At the DFT (r2SCAN) level, Sr5CaHfO8 in Immm shows a Debye temperature ΘD from the average sound velocity of 444.0 K. At the DFT-PBEsol level, CaMgLa4S6 in P2/m shows a DOS within ~0.4 eV of EF of 0.367 states/eV per atom. At the r2SCAN+SOC level, Ti substituting for Rh (12-fold site) in Rh2Al5 in P63/mmc (1 in 8) shows a DOS within ~0.4 eV of EF of 0.311 states/eV per atom. At the hybrid DFT (HSE06) level, PtIn6 in P4/mmm shows a DOS within ~0.4 eV of EF of 0.419 states/eV per atom. At the LAK level, a neutral molybdenum-site vacancy (VMo) (next to 6 Te) in WMo3S4Se2Te2 in P3m1 (36-atom supercell) shows a computed electronic gap between occupied and empty levels of 0.000 eV. According to DFT (r2SCAN), cadmium incorporated on the mercury sublattice (CdHg) in Cu2HgGeSe2Te2 in C2 (1-in-4 replacement) (remark: doubtful: the average over energy may be far from the value at the Fermi level itself, and can even change the other way) has a DOS within ~0.4 eV of EF of 0.114 states/eV per atom. According to DFT-PBEsol, the Pt3S2Se2Te2(110) surface in C2/m (thickness t = 11.0 Å) has a computed band gap of 0.00 eV. At the DFT-PBEsol level, HgMg2S2Se in Cm shows an effective mass of electrons of 0.11 m_e.